Computed values

DFT-PBEsol gives Ni substituting for Ir in Ti6IrBi (space group Pm-3) (1 in 4) an electronic DOS in a window of about ±0.4 eV centered on the Fermi energy of 1.144 states/eV per atom.
DFT-PBEsol predicts that rhombohedral Cr₂Ti₃Hf₂N₇ (space group R3m) has an electronic DOS in a window of about ±0.4 eV centered on the Fermi energy of 0.358 states/eV per atom, a near-E_F spin polarization of -10.27 % and a maximum spin magnetic moment on a single atom of 2.016 μB.